Computed values

compound, space group, functional, remark, net spin moment [μB/atom]
β-quartz silicon(IV) oxide, -, r²SCAN, -, 0.00
indium hafnium sulfide InHfS₂, "P6₃/mmc, hexagonal", rev-vdW-DF2, the magnetic order is undecided, 0.04
tantalum tungsten boride TaWB₂, "Amm2, orthorhombic", r²SCAN, -, 0.00
molybdenum aluminum silicide Mo₃Al₂Si₄, "C222, orthorhombic", r²SCAN, -, 0.00
tantalum triselenide (TaSe₃), "P2₁/m, monoclinic", optB86b-vdW, -, 0.00
cubic scandium sesquioxide, -, r²SCAN, -, 0.00
Re₆Cu₃TlTe₃Se₃S₅, "R3c, rhombohedral", r²SCAN, -, 0.00
Hf2Zr5NbN8, Immm, r²SCAN, the magnetic order is undecided, 0.01
calcium yttrium carbide Ca₂YC₆, "C2/m, monoclinic", r²SCAN, -, 0.00
Al₃Ga₂SI₉, "P1̄, triclinic", r²SCAN, -, 0.00
BaC₆Te, "R3c, rhombohedral", r²SCAN, -, 0.00
strontium magnesium zinc nitride Sr₄Mg₃Zn₅N₈, "P3m1, trigonal", r²SCANh, -, 0.00
Hf2Ti3GeO12, Pc, r²SCAN, -, 0.00
RuBO₃, "R3̄c, rhombohedral", r²SCAN, -, 0.00
scandium molybdenum carbide Sc₂MoC₃, "C2/m, monoclinic", r²SCAN, -, 0.00
PdPo7O16, P1, r²SCAN, -, 0.00
palladium tin oxide Pd₃SnO₈, "C2/m, monoclinic", r²SCAN, -, 0.00
elemental bismuth-II, -, r²SCAN+rVV10, -, 0.00
CoReN2, P63/mmc, r²SCAN, -, 0.00
Hf7Sn3O20, P2/c, HSE, -, 0.00
PtRb₆Ge₂S₈, "P1̄, triclinic", rev-vdW-DF2, -, 0.00
Nb-V-Bi compound Nb₂VBi, "P4₂/mmc, tetragonal", r²SCAN, -, 0.00
Mo-Ga compound MoGa₅, "I4/m, tetragonal", r²SCAN, -, 0.00
Mn-Pt-Be compound MnPtBe, "I4mm, tetragonal", r²SCAN, the magnetic order is undecided, 1.36